Calculated properties

At the r²SCAN+rVV10 level, the reaction O-H* + ZrCp(NMe2)3 → O-Zr(C5H5)(NMe2)2* + HNMe2 (first ligand exchange) on chlorine-treated α-Al₂O₃(0001) carrying 5.1 terminal Cl/nm² and 5.1 bridging OH/nm² (periodic surface cell, 1.37 nm²) (remark: this method missed its lab check on barriers; a higher saddle may lie on the way; a lower path may exist; the saddle covers only a later part of the step) shows a transition-state energy relative to an intermediate of 4.51 eV and a ΔE‡ measured from the infinitely separated reactants of 1.73 eV. At the r²SCAN+rVV10 level, the etch step *Ru + *Cl → RuCl(g) (the Ru is an adatom, and takes Cl from the terrace) on RuAl(110) with 1.0 Cl per nm² on its terrace (1.00 nm² cell) (remark: not checked against measurements; r2SCAN+rVV10's magnetism here may be an artefact) shows an E_act of 0.31 eV. According to r²SCAN+rVV10, the reaction SnH4(g) + H* → SnH3* + H2(g) (exchange with a surface group; the two bonds swap partners) at a surface Sn atom next to Ge on Ge(001)-(2×1)-H surface (periodic surface cell, 2.56 nm²) (remark: not checked against measurements) has an E_a (relative to the adsorbed state) of 1.21 eV, a ΔE‡ measured from the infinitely separated reactants of 0.97 eV, a reverse activation energy from the adsorbed products of 1.84 eV and an effective energy barrier including the desorption step (largest climb from any state to any later state) of 1.21 eV. At the HSE06-D3(BJ)//r²SCAN+rVV10 level, the etch step (*Ge)SiH2(OH) + H2O(g) → *GeH + SiH2(OH)2(g) (H2O breaking the last Si-Ge back bond) on H-terminated Ge(111) (one H per surface Ge atom) (supercell cross-section 1.25 nm²) (remark: r2SCAN+rVV10 missed its lab check on barriers) shows a forward barrier from the adsorbed state of 1.24 eV, a transition-state energy minus the sum of the isolated reactant energies of 0.87 eV and a reverse activation energy relative to the adsorbed products of 1.61 eV. According to rev-vdW-DF2//r²SCAN+rVV10, the etch step (*O)3Si(CH3) + HF(g) + HF(g) → (*O)2SiF(CH3) + *OH + HF(g) (HF breaking the Si-O back bond, with a second HF as the proton's relay) on α-SiO₂ (cristobalite) (101) with 4.9 surface Si-CH₃ moieties per nm² (supercell cross-section 1.63 nm²) (remark: r2SCAN+rVV10 missed its lab check on barriers; a higher saddle may lie on the way; the saddle covers only a later part of the step) has a forward barrier from the adsorbed state of 1.38 eV and a transition-state energy minus the sum of the isolated reactant energies of 0.48 eV. According to r²SCAN+rVV10, the etch step NF3(g) → 3 F (each on 1 Mo) + N (on 5 Mo) (NF3 breaking its N-F bond) on bare (001) surface of β-Mo₂N (1.44 nm^2 surface supercell) (remark: not checked against measurements; no saddle was found; r2SCAN+rVV10's magnetism here may be an artefact; the surface is metastable, as it has a lower form) has an E_a from the initial state of the path of 0.00 eV. According to r²SCAN+rVV10, the reaction BH3(g) → BH2* + H* (dissociative adsorption; BH2 goes to the Ge atom and H to the Si atom) at the two atoms of one dimer (bare Si and bare Ge) on clean Si₀.₅Ge₀.₅(001)-(2×1), coherently strained to the Si lattice constant (−2.0%) (periodic surface cell, 2.36 nm²) (remark: this method missed its lab check on barriers; one random arrangement of the alloy) has an E_a (relative to the adsorbed state) of 0.11 eV and a ΔE‡ measured from the infinitely separated reactants of -1.67 eV. According to RPBE//r²SCAN+rVV10, the reaction AlMe2* → AlMe* + Me* (further dissociation; following AlMe3 → AlMe2* + Me*; the grafted Al is bonded to three Cu of the surface) on clean (111) surface of Cu (periodic surface cell, 0.88 nm²) (remark: not checked against measurements) has an E_act of 0.78 eV and a reverse barrier of 0.29 eV. At the HSE06-D3(BJ)//r²SCAN+rVV10 level, the reaction O-H* + SiH3Cl → O-SiH3* + HCl (first ligand exchange) on hydroxylated monoclinic HfO₂(1̄11) surface bearing 2.3 terminal OH and 2.3 bridging OH per nm² (slab area 1.31 nm² per cell) (remark: r2SCAN+rVV10 missed its lab check on barriers; a higher saddle may lie on the way; a lower path may exist; other bonds change too) shows a forward barrier from the adsorbed state of 1.56 eV, an energy of the activated complex with the isolated reactants taken as zero of -0.08 eV, a reverse reaction barrier, measured from an intermediate of 1.91 eV and an overall E_a (max. rise from any state to a later state, incl. desorption) of 1.81 eV. At the RPBE//r²SCAN+rVV10 level, the etch step (*N)2(*NH)SiF + COF2(g) → (*N)2SiF2 + *NH(COF) (COF2 breaking the Si-N back bond (to *NH)) on β-Si₃N₄(0001) slab covered with 6.0 F/nm² and 6.0 NH/nm² (supercell cross-section 1.50 nm²) (remark: r2SCAN+rVV10 missed its lab check on barriers) shows a forward barrier from the adsorbed state of 3.14 eV, a transition-state energy minus the sum of the isolated reactant energies of 3.29 eV, a reverse barrier of 0.36 eV and an overall reaction barrier, taken as the greatest climb from any state to one after it of 3.29 eV. According to HSE06-D3(BJ)//r²SCAN+rVV10, the reaction Al(CH3)3(g) + H* → Al(CH3)2* + CH4(g) (exchange with a surface group; the two bonds swap partners) at a surface Si atom on H-terminated 2×1 surface of 3C-SiC(001) (periodic surface cell, 1.52 nm²) (remark: not checked against measurements) has an E_a (relative to the adsorbed state) of 1.31 eV, a ΔE‡ measured from the infinitely separated reactants of 0.68 eV, a reverse activation energy from the adsorbed products of 1.63 eV and an effective energy barrier including the desorption step (largest climb from any state to any later state) of 1.31 eV. According to r²SCAN+rVV10, the reaction Sb(CH3)3(g) → Sb(CH3)2* + CH3* (dissociative adsorption) at the two atoms of one dimer (bare As and bare As) on clean GaAs(001) beta2(2x4) (first-layer dimer, supercell area 2.55 nm²) (remark: this method missed its lab check on barriers; a higher saddle may lie on the way; the adsorbed state is at another site) has an E_a (relative to the adsorbed state) of 3.16 eV. According to rev-vdW-DF2 on r²SCAN+rVV10 geometries, the reaction Ti-O + H2 → Ti-H + H-O of one molecule with one Ti-O bond in SrTiO₃ with an amorphous structure (attack on Ti with 5 O ligands, at one bond of length 1.98 Å selected for a low TS, leaving O attached to 3 Ti and 1 Sr at 96°, 107° and 156° relative to the bond) (remark: barely checked against measurements; a learned potential made the glass; other bonds change too; probably about 0.2 eV too low, to judge by coupled cluster on molecules; the search is unsure in glasses with a metal; reducing the cations instead may be far more favourable; includes the molecule's move from another atom, where it may react more easily; the attacked bond doesn't fully break) has a ΔE‡ relative to the molecule's lowest minimum beside the bond of 0.47 eV. At the ωB97M-V//r²SCAN+rVV10 level, the reaction O-H* + Zn(acac)2 → O-Zn(acac)* + Hacac (first ligand exchange) on hexagonal wurtzite ZnO(0001) surface hydroxylated with 5.6 bridge-bonded OH per nm² (periodic surface cell, 1.08 nm²) (remark: r2SCAN+rVV10 missed its lab check on barriers; crowded by its periodic images; the polar slab has an unscreened field) shows an E_a (relative to the adsorbed state) of 1.40 eV, a ΔE‡ measured from the infinitely separated reactants of -0.88 eV and a reverse barrier (from the adsorbed state) of 0.74 eV. According to RPBE//r²SCAN+rVV10, the ligand transfer F* + NbCl5 → Cl* + NbFCl4, which hands Cl to a top La atom (originally bonded to 9 F) on (0001)-oriented LaF₃ surface (1.33 nm^2 surface supercell) (remark: r2SCAN+rVV10 missed its lab check on barriers; a higher saddle may lie on the way; a lower path may exist) has an activation energy E_a, referenced to the adsorbed state of 1.12 eV, a relative energy of the transition state, with the separated reactants as zero of 1.09 eV and a reverse activation energy from the adsorbed products of 0.02 eV. According to r²SCAN+rVV10, the reaction SiH2Cl2(g) → SiH2Cl* + Cl* (dissociative adsorption; SiH2Cl goes to the N atom and Cl to the In atom) at two bonded surface atoms (bare In and bare N) on clean (101̄0) surface of InN (periodic surface cell, 1.61 nm²) (remark: this method missed its lab check on barriers; a lower path may exist; no saddle was found) has an activation barrier relative to the start of the reaction pathway of 0.00 eV. At the RPBE//r²SCAN+rVV10 level, the reaction Si-H* + Si(OEt)4 → Si-OEt* + SiH(OEt)3 (ligand's swap with surface hydrogen) on Si(100)-(2×1), with one H on each dimer atom (1.18 nm² cell) (remark: not checked against measurements; a lower path may exist) shows a forward barrier from the adsorbed state of 2.28 eV, an energy of the activated complex with the isolated reactants taken as zero of 2.64 eV, a reverse activation energy relative to the adsorbed products of 1.96 eV and an overall E_a (max. rise from any state to a later state, incl. desorption) of 2.64 eV. At the RPBE//r²SCAN+rVV10 level, the ligand transfer F* + SiCl4 → Cl* + SiFCl3, which hands Cl to a top Sc atom (originally bonded to 6 F) on six-coordinated surface site of ScF₃(100) (1.62 nm^2 surface supercell) (remark: r2SCAN+rVV10 missed its lab check on barriers) shows an activation energy E_a, referenced to the adsorbed state of 0.92 eV, a relative energy of the transition state, with the separated reactants as zero of 1.17 eV and a reverse activation energy from the adsorbed products of 1.17 eV. At the rev-vdW-DF2//r²SCAN+rVV10 level, the etch step SF6(g) → F (on 2 Zr) + SF5 (on 1 O and 1 Zr) (SF6 breaking its S-F bond) on adsorbate-free m-ZrO₂(001) (1.07 nm^2 surface supercell) (remark: not checked against measurements; a lower path may exist; the surface is metastable, as it has a lower form) shows an activation energy E_a, referenced to the adsorbed state of 0.90 eV, a relative energy of the transition state, with the separated reactants as zero of 0.65 eV, a reverse barrier of 3.51 eV and an overall activation barrier (maximum energy increase from any state to a subsequent one) of 0.90 eV. At the r²SCAN+rVV10 level, the ligand transfer O* + NbCl5 → O-NbCl4* + Cl*, which hands Cl to a top Sn atom (originally bonded to 5 O) on SnO₂ (rutile, P4₂/mnm, clean (110) surface) (1.29 nm^2 surface supercell) (remark: not checked against measurements; no saddle was found; sensitive to the slab's thickness) shows an E_a from the initial state of the path of 0.00 eV. According to rev-vdW-DF2//r²SCAN+rVV10, the etch step CHF3(g) → CF2 (near the surface, with no covalent bond to it) + F (on 2 Ga) + H (on 1 O) (CHF3 breaking its C-F bond) on bare (010) surface of β-Ga₂O₃ (supercell cross-section 1.37 nm²) (remark: not checked against measurements; other bonds change too; the surface is metastable, as it has a lower form) has a forward barrier from the adsorbed state of 0.74 eV, a transition-state energy minus the sum of the isolated reactant energies of 0.23 eV and a reverse barrier of 0.26 eV. According to HSE06-D3(BJ)//r²SCAN+rVV10, the ligand transfer Cl* + HCOOH → HCOO* + HCl, which hands HCOO to a top La atom (originally bonded to 8 Cl) on LaCl3(10-10) (1.96 nm² cell) (remark: r2SCAN+rVV10 missed its lab check on barriers) has an activation energy E_a, referenced to the adsorbed state of 1.40 eV, a relative energy of the transition state, with the separated reactants as zero of 0.32 eV and a reverse activation energy from the adsorbed products of 0.86 eV. According to rev-vdW-DF2//r²SCAN+rVV10, the etch step (*N)(*O)2Si(OH) + H2O(g) → (*N)(*O)Si(OH)2 + *OH (H2O breaking the Si-O back bond, with a neighbouring group of the surface as the proton's relay) on amorphous Si₂N₂O with NH₂, OH and NH surface densities of 1.7, 3.4 and 3.4 nm⁻², respectively (Si site, reactant r(Si-O) = 1.62, 1.63, 1.63 Å and r(Si-N) = 1.71 Å, rupture of the 1.63 Å bond, A_cell = 1.18 nm²) (remark: r2SCAN+rVV10 missed its lab check on barriers; a lower path may exist; its edge-sharing tetrahedra may be unusually reactive; one patch of a glass that a learned potential made; one site of one small amorphous model; the surface is metastable, as it has a lower form) has a forward barrier from the adsorbed state of 2.48 eV, a transition-state energy minus the sum of the isolated reactant energies of 1.54 eV and a reverse barrier of 1.45 eV. At the r²SCAN+rVV10 level, the reaction Ta-O + H2S → Ta-SH + H-O of one molecule with one Ta-O bond in Ta₂O₅ with an amorphous structure (reaction at the bond whose TS lies lowest of those examined) (remark: barely checked against measurements; a learned potential made the glass; probably about 0.2 eV too low, to judge by coupled cluster on molecules; the search is unsure in glasses with a metal; not counting bonds whose product is barely a minimum; the attacked bond doesn't fully break; a higher saddle may lie on the way; includes the molecule's move from another atom, where it may react more easily) shows a ΔE‡ relative to the molecule's lowest minimum beside the bond of 0.75 eV. According to r²SCAN+rVV10, the reaction B-N + HCl → B-Cl + H-N of one molecule with one B-N bond in sp²-bonded a-BN (for one 1.44 Å B–N bond chosen for its low-energy transition state, attacked B coordinated by 3 N, leaving N by 3 B, B–N–B angles 106° and 112° to that bond) (remark: barely checked against measurements; the glass is a bond-switching model; probably about 0.2 eV too low, to judge by coupled cluster on molecules; the highest of 2 saddles; next to no barrier is left with zero-point energy) has a ΔE‡ relative to the molecule's lowest minimum beside the bond of 0.02 eV. According to r²SCAN+rVV10, the reaction As(CH3)3(g) → As(CH3)2* + CH3* (dissociative adsorption; As(CH3)2 goes to the As atom and CH3 to the In atom) at two bonded surface atoms (bare In and bare As) on clean InAs(110) (1.57 nm² cell) (remark: this method missed its lab check on barriers; a lower path may exist) has an E_a (relative to the adsorbed state) of 2.46 eV, a ΔE‡ measured from the infinitely separated reactants of 1.37 eV and a reverse barrier of 2.20 eV. According to RPBE//r²SCAN+rVV10, the etch step *SbH + HBr(g) → Br (on 1 Ga) + *SbH-H (HBr splitting its H-Br bond; once the site has reacted with 1 HBr) on bare GaSb(110) (1.58 nm² cell) (remark: not checked against measurements; a barrierless path may exist) has a forward barrier from the adsorbed state of 0.58 eV, a transition-state energy minus the sum of the isolated reactant energies of 0.40 eV and a reverse barrier of 0.53 eV. At the rev-vdW-DF2//r²SCAN+rVV10 level, the ligand transfer F* + TiCl4 → Cl* + TiFCl3, which hands Cl to the added Zn atom (originally bonded to 5 F) on ZnF₂(110) with one added ZnF₂ unit (1.65 nm^2 surface supercell) (remark: r2SCAN+rVV10 missed its lab check on barriers; a higher saddle may lie on the way; a lower path may exist; the saddle may be that of another motion) shows an activation energy E_a, referenced to the adsorbed state of 0.34 eV, a relative energy of the transition state, with the separated reactants as zero of -1.11 eV and a reverse activation energy from the adsorbed products of 0.06 eV.